{"compound": "O vacancy near the interface of SiO2 deposited on the polar faces of Al0.25Ga0.75N", "system": "1.8 Å into the amorphous SiO2 from interface 2, the N face, (000-1), of Al0.25Ga0.75N against SiO2, at a site bonded to 1 Ga + 1 Si", "method": "HSE06 hybrid DFT", "remark": "one site in one model; a metastable level; the defect moves or rebonds away from this site; not converged with the cell's size; this method missed its lab check; includes rebonding", "Franck–Condon (vertical) charge transition level, +1 → 0, above the Al0.25Ga0.75N valence band edge [eV]": 4.09, "energy gained by relaxing the defect in charge state 0 from the geometry of charge state +1 [eV]": 2.73, "Franck–Condon (vertical) charge transition level, 0 → +1, above the Al0.25Ga0.75N valence band edge [eV]": 0.04, "energy gained by relaxing the defect in charge state +1 from the geometry of charge state 0 [eV]": 1.32, "offset ΔQ of the potential energy minima in the configuration coordinate diagram, +1/0 [amu^½ Å]": 13.5}